Compound	Space group	System	Functional	Remark	Result
intermediate in the aqueous cleavage of the Si-O bond of Si(OSiH3)2(NH2)-OSiH3 (a cluster model of silicon oxynitride) by H3PO4	-	3 further explicit waters, etchant at 1 mol/L, associative path; at this point: adduct	ωB97M-V/SMD//B3LYP-D4	-	Si-O Wiberg bond order (bond to the leaving group) 0.70; intrinsic atomic orbital charge on the central Si 1.87 e; intrinsic atomic orbital charge on the leaving O -1.02 e
*Al(C₂H₅)₂F → *Al(C₂H₅)F + *C₂H₅ on the Al-terminated (101̄1) facet of Ni₂Al₃	-	-	r2SCAN+rVV10//rev-vdW-DF2	the same calculation in rev-vdW-DF2 missed its lab check	activation barrier from the adsorbed reactant 0.23 eV; energy of the transition state relative to the gas-phase reactant -1.81 eV
AlN (aluminum nitride)	-	Li(Al)-C(N) associate, charge 0, spin 1/2, about Cs symmetry, nucleus: N with 1 C at 1.55 Å and 3 Al at 1.87 to 2.04 Å, 1.55 Å from the atom with the most spin	hybrid DFT (HSE06)	this charge is never the stable one	isotropic ¹⁴N hyperfine coupling a 0.87 MHz; axial ¹⁴N hyperfine coupling b (A∥ = a + 2b) 4.98 MHz; quadrupole coupling eQVzz/h of ¹⁴N 3.75 MHz; field-gradient asymmetry η 0.48; net spin on the atom (in its Voronoi cell) 0.087 electrons; net s spin on the atom (in its PAW sphere) 0.001 electrons
amorphous SiO2 with 4.1 OH per nm²	-	band of the O-C stretch of CH3 bonded to O (one mode per cell) at the reacting site after the step O-H* + SiMe3(OMe) → O-SiMe2(OMe)* + CH4, 1.5 nm² cell	r2SCAN+rVV10	not checked against measurements; one small patch, and a learned potential made the glass; the product may have lower forms	infrared intensity (per cell, field normal to the surface) 5.1 km/mol
gas-phase abstraction reaction of AlH(CH₃)₂ with CF₃ to give Al(CH₃)₂ and CHF₃	-	-	transition-state theory with Eckart tunneling on ωB97M-V//ωB97X-D3(BJ)	-	log10 of the reaction probability per collision (100 °C, high-pressure limit) -5.5; log10 of the reaction probability per collision (200 °C, high-pressure limit) -5.4; log10 of the reaction probability per collision (300 °C, high-pressure limit) -5.3; log10 of the reaction probability per collision (400 °C, high-pressure limit) -5.2
MgCl₂ bulk	R-3m	etch reaction MgCl2(s) + 2 SMe2(g) → MgCl2(SMe2)2(g)	r2SCAN+rVV10	-	overall reaction energy per atom removed 0.71 eV
alpha-Al2O3	R-3c	La on Al's site next to a vacancy of O, net spin 0 μB at charge +2 and 1 μB at charge +1, in a metastable form at charge +2	hybrid DFT (HSE06)	such values missed their lab check	emission width at 0 K (electron capture at charge +2) 0.68 eV; emission width at 0 K (hole capture at charge +1) 0.68 eV
SiF₃-NHSiH₃ + H2O reaction in aqueous solution (Si–N cleavage, silicon nitride cluster model)	-	4 further explicit waters, in pure water, associative path	ωB97M-V/SMD//B3LYP-D4	this method missed its lab check; in ωB97M-V/SMD it lies below a neighboring minimum, so is no barrier from that side	Gibbs energy of the second transition state relative to the separated reactants (H transfer, 25 °C) 7.4 kJ/mol
clean monoclinic HfO₂(001) surface	-	F atom (bonded to 2 Hf of the surface) of reacted MoF6 (split into F4Mo (on Hf and O) and 2 × F (on Hf)), coverage 0.95 per nm²	r2SCAN ΔSCF on r2SCAN+rVV10 geometries	not checked against measurements; the surface is metastable, as it has a lower form; other products may be lower	core-level F 1s binding-energy shift (relative to F bonded to Mo in gaseous MoF6) -2.90 eV; initial-state part of the F 1s shift (relative to F bonded to Mo in gaseous MoF6) -2.04 eV; final-state (screening) part of the F 1s shift (relative to F bonded to Mo in gaseous MoF6) -0.86 eV
aniline adsorbed on diamond(111), with one H on each top C atom	-	coverage 1.14 per nm², intact	rev-vdW-DF2//r2SCAN+rVV10	not checked against measurements	adsorption energy (negative if bound) -0.45 eV
amorphous-state ZrF₄	-	ligand transfer F* + TiCl4 → Cl* + TiFCl3, which hands Cl to a top Zr atom (originally bonded to 6 F), 1.39 nm² cell	r2SCAN+rVV10	not checked against measurements; one site of one small amorphous model	adsorption energy before reaction (negative if bound) -0.58 eV; reaction energy (from the separated reactants to the separated products) 0.04 eV; reaction energy (from the separated reactants to the adsorbed products, before desorption) -0.64 eV; desorption energy of the gaseous product 0.68 eV
reaction Rh(EtCp)(cod)* → Rh(EtCp)* + cod* on Rh(111) precovered with 10.2 H per nm²	-	1.57 nm² cell, cod: 1,5-cyclooctadiene	optB88-vdW//rev-vdW-DF2	the same calculation in rev-vdW-DF2 missed its lab check on clean surfaces' barriers; any barrier to entering the layer is left out; DFT didn't follow the whole path	energy of the transition state relative to the gas-phase reactant -0.07 eV
Si–Ge bond cleavage in SiH₂(GeH₃)-GeH₃ (a cluster model of SiGe) by F⁻ in aqueous solution	-	2 further explicit waters, etchant at 1 mol/L, an alternative to the lowest path found, associative path	LC-ωPBE-D3(BJ)/SMD//B3LYP-D4	this method missed its lab check; rough, as a constrained structure stands in for a saddle; ωB97M-V's barriers for Ge and SiGe are far above those from measured etch rates	Gibbs energy barrier at 25 °C (largest rise from the reactants or any minimum reached first) 83.5 kJ/mol
bimolecular oxidative-addition reaction between Ir(CH₂CHCH₂)(CO)₂(g) and CH₃OH(g) producing IrH(CH₂CHCH₂)(CH₃O)(CO)₂(g)	-	-	PBE0-D3(BJ)//ωB97X-D3(BJ)	the same calculation in ωB97M-V missed its lab check on transition metals' reaction enthalpies	reaction enthalpy at 298 K 23.6 kJ/mol
O substituting for N at the Σ13 (510)[001] symmetric tilt grain boundary in rock-salt TiN	-	one solute atom per 0.91 nm²	RPBE	not checked against measurements	Rice-Wang change in the work of separation per solute atom (negative if embrittling) (solute at its most stable site on either fracture surface) -0.32 eV
GaN (gallium nitride)	-	Cd(Ga)-Ca(Ga) associate, net spin 1 μB at charge -1 and 0 μB at charge -2, in a metastable form at charge -2	HISS	the pair isn't bound at some charges; such values missed their lab check	emission width at 0 K (electron capture at charge -1) 0.41 eV; emission width at 0 K (hole capture at charge -2) 0.38 eV
Si/Ti-terminated Ti₅Si₃(0001) with adsorbed HCHO	-	-	rev-vdW-DF2	this method missed its lab check on binding energies; the program warned about an electronic state	harmonic free energy of adsorption at 10 Pa (200 °C) -1.85 eV; harmonic free energy of adsorption at 10 Pa (300 °C) -1.59 eV; harmonic free energy of adsorption at 10 Pa (400 °C) -1.33 eV
glassy Ga₂O₃	-	Ga atom (bonded to 5 O at 1.87 to 1.97 Å), defect-free, quenched sample 7	LAK on r2SCAN geometries	such values missed their lab check; a learned potential made the glass; the sign means little, as η is near 1	quadrupole coupling C_Q of ⁷¹Ga 12.9 MHz
a-InGaZnO (In:Ga:Zn = 1:3:6)	-	Zn atom (bonded to 3 O and 1 H; to 4 O without the defect; 1.68 Å from the defect) at an O vacancy holding two H (charge +2; as one H on metal and a hydroxyl; the missing O was bonded to 4 Zn; nearest metals Zn at 1.8 Å, Zn at 2.1 Å, Zn at 2.7 Å, Zn at 2.9 Å and Ga at 3.5 Å)	HSE06 on r2SCAN geometries	such values missed their lab check; a learned potential made the glass	quadrupole coupling C_Q of ⁶⁷Zn -10.9 MHz
Si(110) surface with all other sites capped by H	-	band of the symmetric Ge-Cl stretch of Cl bonded to Ge (mixed with the Ge-Si stretch of Si bonded to Ge and three Si; motion of the slab's own bonds; one mode per cell) at the reacting site after the step GeCl4(g) → GeCl3* + Cl* (at two bonded surface atoms (bare Si and bare Si)), 1.3 nm² cell	DFT (PBEsol)	the product may have lower forms	mean length of the stretching bonds 2.164 Å
wurtzite AlN alloyed with Mg and Si at 8.33% and 8.33% of the cation sites, respectively	-	(0001) film at +2% biaxial strain, one quasi-random Al40Mg4Si4N48 cell, uniform polarization reversal through the layered hexagonal structure	r2SCAN+rVV10	this method missed its lab check; real films switch at far lower fields	intrinsic coercive field from the path's steepest slope (forward) 29.4 MV/cm; intrinsic coercive field from the path's steepest slope (backward) 29.7 MV/cm
SiO₂ on (11̄00) 4H-SiC	-	interstitial H (charge +1; 1.3 Å into the amorphous SiO2 from the interface; nearest its centre are H at 0.0 Å, O at 1.0 Å and O at 1.6 Å) in a stack	PBEsol on HSE06 geometries	atoms' shifts narrowly missed their lab check; one small model of the interface	initial-state Si 2p binding-energy shift caused by the defect (one atom 2.7 Å from the defect's centre) 0.78 eV; initial-state Si 2p binding-energy shift caused by the defect (mean over 2 atoms 3.0 Å from the defect's centre) 0.68 eV; initial-state C 1s binding-energy shift caused by the defect (mean over 2 atoms 3.1 Å from the defect's centre) 0.57 eV; initial-state O 1s binding-energy shift caused by the defect (mean over 2 atoms 3.1 Å from the defect's centre, the lower in value of 2 sorts there) 0.62 eV; initial-state O 1s binding-energy shift caused by the defect (one atom 3.1 Å from the defect's centre, the higher in value of 2 sorts there) 0.93 eV; initial-state O 1s binding-energy shift caused by the defect (one atom 3.5 Å from the defect's centre) 0.51 eV
a-InGaZnO (In:Ga:Zn = 2:1:1)	-	O atom (neighbours Zn at 1.87 Å (which has 4 O), Ga at 1.93 Å (5 O), In at 2.11 Å (5 O); 2.56 Å from the defect) at interstitial H (charge -1; as H on metal; nearest metals In at 1.8 Å, In at 2.1 Å, In at 2.8 Å, Ga at 3.1 Å and In at 3.2 Å)	DFT (r2SCAN)	not checked against measurements; a learned potential made the glass; usually not the lowest form at this charge; without the cell's charged background, about 0.2 eV higher per unit of positive charge; with the core hole its sign may differ	initial-state O 1s binding-energy shift (relative to its element's mean in the defect-free film) -0.47 eV; initial-state O 1s binding-energy shift (relative to the same atom without the defect) -0.97 eV
surface reaction Al(CH₃)I* → Al(CH₃)* + I* over θ-CuAl₂(101) (Al/Cu termination)	-	-	optB88-vdW//rev-vdW-DF2	the same calculation in rev-vdW-DF2 missed its lab check	activation barrier from the adsorbed reactant 0.23 eV
pristine Ru(0001) slab	-	band of the in-plane vibration of H bonded to three Ru (mixed with the up-and-down vibration of H bonded to three Ru; the higher in wavenumber of 2 such; one mode per cell) at the reacting site before the step SiH3* → SiH2* + H* (earlier: SiH4 dissociates at its bond to H), 1.0 nm² cell	DFT (PBEsol)	not checked against measurements; other bonds also changed, which the equation doesn't show	infrared intensity (per cell, field normal to the surface) 0.5 km/mol
ZnSe (F-43m) with As on 6.25% of the Se sites (1.4×10²¹ cm⁻³)	-	periodic array of neutral dopants, at the undoped r2SCAN lattice, no spin-orbit coupling	TASK on r2SCAN geometries	not checked against measurements	mean energy of the As p level in the valence band (above the valence band edge) -0.56 eV; bottom of the As p level in the valence band (above the valence band edge) -0.69 eV; top of the As p level in the valence band (above the valence band edge) -0.46 eV; filling of the As p level in the valence band 100 %; share on As of the As p level in the valence band 29 %
tetragonal ordered In₀.₅Al₀.₅P	P4̄m2, no. 115	Ag(In) center	DFT (r2SCAN)	the spin is unsure	unpaired electrons (charge 0) 2; unpaired electrons (charge -1) 1; unpaired electrons (charge -2) 0.0; local moment on the Ag atom (charge 0, in its PAW sphere) 0.23 μB
thermal ALD of Pt on Pt(111) from Pt(CH3)2(cod), then NH3	-	doses: 10 Pa for 2 s then 100 Pa for 10 s, with 5 s purges, cod: 1,5-cyclooctadiene	a mean-field microkinetic model on optB88-vdW//rev-vdW-DF2 (worse than guessing on published processes)	this model missed its lab check; the precursor already loosens a ligand as it lands; the model has no sink for the precursor's carbon, so any that stays limits growth; no growth of Pt, with solid C favoured; that may be false, as this functional puts deposition too far uphill	net Pt growth per cycle (100 °C) 0.00 atoms/nm²; net Pt growth per cycle (200 °C) 0.00 atoms/nm²; net Pt growth per cycle (300 °C) 0.00 atoms/nm²
defect complex V_O + 2 H near the heterointerface of a monoclinic HfO₂(001) film on amorphous SiO₂	-	5.9 Å into the monoclinic HfO2 from interface 1	hybrid DFT (HSE06)	one site in one model; shallow levels aren't counted; the passivant doesn't stay bonded at the defect; its depth differs with its charge	stable charge with the Fermi level at the VBM of monoclinic HfO2 4 e; stable charge with the Fermi level at the CBM of monoclinic HfO2 -4 e
CHF₃ adsorbed on Si₀.₅Ge₀.₅(100) with OH on the Si and H on the Ge of each dimer, on alternate sides of the row	-	coverage 0.82 per nm², intact	rev-vdW-DF2//r2SCAN+rVV10	not checked against measurements; one random arrangement of the alloy	adsorption energy (negative if bound) -0.28 eV
ordered Hf₀.₅Zr₀.₅O₂	Pc, no. 7	Ti(Hf)-Sc(Hf) associate, polar orthorhombic phase, Hf and Zr in alternate (001) planes, charge 0, spin 1/2, about C1 symmetry, nucleus: O with 1 Ti at 1.86 Å, 1 Zr at 2.26 Å and 1 Hf at 2.41 Å, 2.4 Å from the atom with the most spin	hybrid DFT (HSE06)	a lower, rearranged state exists	isotropic ¹⁷O hyperfine coupling a -26.0 MHz; axial ¹⁷O hyperfine coupling b (A∥ = a + 2b) -27.1 MHz; net spin on the atom (in its Voronoi cell) 0.164 electrons; net s spin on the atom (in its PAW sphere) 0.004 electrons; net p spin on the atom (in its PAW sphere) 0.145 electrons
amorphous In-Zn-O with In:Zn = 1:1	-	Zn atom (bonded to 4 O; 3.28 Å from the defect) at an O vacancy (charge +2; the missing O was bonded to 1 In and 3 Zn; nearest metals In at 1.9 Å, Zn at 2.2 Å, Zn at 2.6 Å, Zn at 3.0 Å and Zn at 3.3 Å)	DFT (r2SCAN)	not checked against measurements; a learned potential made the glass; includes a lasting rearrangement of the glass; without the cell's charged background, about 0.2 eV higher per unit of positive charge; with the core hole its sign may differ	initial-state Zn 1s binding-energy shift (relative to its element's mean in the defect-free film) 0.07 eV; initial-state Zn 1s binding-energy shift (relative to the same atom without the defect) 0.07 eV